Simulation summary

| formula | space group | functional | result |
|---|---|---|---|
| Cu3In3O8 | P21/c | r²SCAN | elastic constant C46 -1.5 GPa |
| Hf2ZrPtAu2Al3 | #38 | r²SCAN | elastic constant C11 245 GPa; elastic constant C12 124 GPa; elastic constant C13 123 GPa; elastic constant C22 241 GPa; elastic constant C23 102 GPa; elastic constant C33 244 GPa |